When PuBrCl3 (Cmcm, no. 63) is calculated with r2SCAN+rVV10, the hole effective density of states (Nv) at 300 K is 2.1e+20 per cm³, the E(VB) − E(VB−1) in the spin channel of the valence-band maximum is 0.00 eV and the energy offset to the valence-band maximum of the other spin channel is 0.37 eV.
When Ta2AuAl (Pmmm) is calculated with r²SCAN, the average partial charge on tantalum by Bader partitioning is 0.42 e, the average partial charge on gold by Bader partitioning is -1.60 e and the average partial charge on aluminum by Bader partitioning is 0.77 e.
We ran r²SCAN on Zr6Au16Al7 (Fm-3m) and found that its shear modulus of elasticity is 59.4 GPa, its E-modulus is 156 GPa, its lateral contraction ratio ν is 0.32, its crystal density is 12.6 g/cc, its bulk modulus (K) is 143 GPa and its elastic anisotropy (universal index) is 0.01.
We ran r²SCAN on AgZn14Al (Amm2) and found that its spectral width of the indefinite-permittivity range is 0.00 eV and its mean imaginary dielectric constant ε₂ due to interband transitions at wavelengths of 800 to 2500 nm is 31.
We ran r²SCAN on Rb3BaBiP4O14 (P2_1, no. 4) and found that its bulk modulus K is 36 GPa.
We ran r2SCAN+rVV10 on Rb2HoYS4 (P2/m) and found that its atomic volume is 26.8 Å3/atom.
We ran r2SCAN+U on BaNiS2O8 (C2/m, no. 12) and found that its bulk modulus K is 57 GPa.
When In2CuNi3Zr2 (P3m1, no. 156) is calculated with r²SCAN, the minimum nickel–copper bond distance d_min is 2.50 angstrom, the minimum nickel–indium bond distance d_min is 2.57 angstrom, the nearest-neighbour Ni–Ni distance is 2.57 angstrom and the minimum zirconium–nickel bond distance d_min is 2.66 angstrom.
When VTa3Sr4O12 (Im-3m, no. 229) is calculated with r2SCAN+U, the average partial charge on strontium by Bader partitioning is 1.63 e, the average partial charge on tantalum by Bader partitioning is 2.81 e, the average partial charge on vanadium by Bader partitioning is 1.70 e and the average partial charge on oxygen by Bader partitioning is -1.39 e.
When CoSr2H5 (I4mm, no. 107) is calculated with HSE, the calculated energy band gap is 0.91 eV.
When UPb2Ag2S6 (C2/m, no. 12) is calculated with r2SCAN+rVV10 shifted to the HSE06 gap, the calculated absorption onset energy minus bandgap is 0.20 eV, the energy at which direct absorption first reaches 10 per micrometre is 2.31 eV, the 589 nm absorption coefficient due to k-conserving transitions is 4.5 per μm and the ideal solar cell efficiency for a 0.5 μm thick absorber with direct absorption only is 22.9 %.
When AlScLa2O (P4/mmm, no. 123) is calculated with r²SCAN, the average Bader volume per La atom is 25.2 Å^3, the average Bader volume per Sc atom is 16.2 Å^3, the average Bader volume per Al atom is 35.7 Å^3 and the average Bader volume per O atom is 12.5 Å^3.
We ran r2SCAN+U on AgNiF3 (R-3) and found that its ΔHf is -1.83 eV per atom.
We ran r2SCAN+rVV10 on (NH4)2HPO4 (P21/c) and found that its effective hole mass parallel to b is 21 m_e, its m*h (8° off [10−1]) is 22 m_e and its m*h (10° off [101]) is 36 m_e.
We ran r²SCAN on La2RuGa6 (Fm-3m) and found that its shear modulus of elasticity is 37.3 GPa, its E-modulus is 98.6 GPa, its lateral contraction ratio ν is 0.32, its crystal density is 7.37 g/cc, its bulk modulus (K) is 93.4 GPa and its elastic anisotropy (universal index) is 2.3.
We ran r²SCAN on Ga2FeTa3Zr3 (P-62m, no. 189) and found that its zirconium electric field gradient (Vzz) is 6.62 ×10²¹ V/m², its Zr quadrupolar asymmetry parameter ηQ is 1, its magnitude of the Zr quadrupole coupling constant is 28.2 MHz, its highest zero-field quadrupole resonance frequency of the Zr nuclei is 7.46 MHz, its tantalum electric field gradient (Vzz) is 7.20 ×10²¹ V/m² and its Ta quadrupolar asymmetry parameter ηQ is 0.36.
We ran r²SCAN on Cu2SBr2 (C2/m, no. 12) and found that its color coordinate L* is 38, its a* coordinate in CIELAB color space is 4, its b* (CIELAB color) is -10 and its colour coordinate C* (CIELAB) is 11.
We ran r²SCAN on ZrRh2Si (Cmcm, no. 63) and found that its atomic volume is 15.3 Å3/atom.
When CoMnSi2 (P2_1, no. 4) is calculated with r²SCAN, the manganese electric field gradient (Vzz) is -1.10 ×10²¹ V/m², the Mn quadrupolar asymmetry parameter ηQ is 0.99, the magnitude of the Mn quadrupole coupling constant is 8.80 MHz, the highest zero-field quadrupole resonance frequency of the Mn nuclei is 2.33 MHz, the cobalt electric field gradient (Vzz) is -1.48 ×10²¹ V/m² and the Co quadrupolar asymmetry parameter ηQ is 0.34.
When Ir2BaGeB (I4mm, no. 107) is calculated with r²SCAN, the minimum iridium–boron bond distance d_min is 2.12 angstrom, the minimum iridium–germanium bond distance d_min is 2.46 angstrom and the minimum barium–germanium bond distance d_min is 3.38 angstrom.
We ran r²SCAN on In8Zn (I4/mmm, no. 139) and found that its crystal density is 7.10 g/cc.
When Sc3O2Se2 (C2/m, no. 12) is calculated with r²SCAN, the interband imaginary permittivity ε″ at 0.5 eV is 17, the interband imaginary permittivity ε″ at 0.75 eV is 5.6, the interband imaginary permittivity ε″ at 1 eV is 4.8, the interband imaginary permittivity ε″ at 1.25 eV is 3.4, the interband imaginary permittivity ε″ at 1.5 eV is 3.1 and the interband imaginary permittivity ε″ at 2 eV is 1.5.
When Rb2KIrH6 (Fm-3m) is calculated with r2SCAN shifted to the HSE06 gap with spin–orbit coupling, the energy at which direct absorption first reaches 10 per micrometre is 5.62 eV, the 589 nm absorption coefficient due to k-conserving transitions is 0.00 per μm and the ideal solar cell efficiency for a 0.5 μm thick absorber with direct absorption only is 0.0 %.
When Zr3GeN (Cmcm, no. 63) is calculated with r²SCAN, the mean imaginary dielectric constant ε₂ due to interband transitions at wavelengths of 800 to 2500 nm is 30.
When In5Ni2Sc4 (P2/m, no. 10) is calculated with r²SCAN, the absorption cross section per unit volume of a small sphere in water from 400 to 700 nm is 17 μm²/μm³ and the absorption cross section per unit volume of a small sphere in water from 700 to 1350 nm is 5.3 μm²/μm³.
When Pb2O2HI (C2/m, no. 12) is calculated with HSE, the calculated lowest direct bandgap is 2.89 eV, the calculated band gap in the presence of spin-orbit coupling is 2.50 eV and the calculated SOC-corrected minimum direct gap is 2.54 eV.
When (C6H8N4)Cl2 (C2/m, no. 12) is calculated with r2SCAN+rVV10 shifted to the HSE06 gap, the energy at which direct absorption first reaches 1 per micrometre is 3.71 eV, the calculated absorption onset energy minus bandgap is 0.06 eV, the energy at which direct absorption first reaches 10 per micrometre is 3.73 eV, the 589 nm absorption coefficient due to k-conserving transitions is 0.00 per μm and the ideal solar cell efficiency for a 0.5 μm thick absorber with direct absorption only is 0.5 %.
When Ru3Zr2Sc (P-3m1, no. 164) is calculated with r²SCAN, the scandium electric field gradient (Vzz) is 0.05 ×10²¹ V/m², the Sc quadrupolar asymmetry parameter ηQ is 0.00, the magnitude of the Sc quadrupole coupling constant is 0.268 MHz and the highest zero-field quadrupole resonance frequency of the Sc nuclei is 0.057 MHz.
We ran r2SCAN shifted to the HSE06 gap with spin–orbit coupling on PbTl2GeCl6 (C2/m, no. 12) and found that its refractive index at 589 nm for light polarized almost perpendicular to the bc plane is 2.40, its index of refraction along b at a wavelength of 589 nm is 2.42 and its refractive index n for 589 nm light polarised at 6° to the c axis is 2.50.
We ran r2SCAN+rVV10 on ErPm2Rb3S6 (C2/m, no. 12) and found that its CBM effective mass is 0.55 m_e.
When ScRh4ZnGa2 (P4/mmm) is calculated with r²SCAN, the optical dielectric constant (real part, 633 nm) is 7.1 and the imaginary permittivity ε″ at 633 nm is 18.
We ran HSE on MgCsAsS3 (P2_1/m, no. 11) and found that its calculated energy band gap is 1.99 eV.